DFT results

Compound	Space group	Theory	E_f [eV per atom]
rhombohedral BiCsSeTe	R3m, rhombohedral	PBEsol	-0.7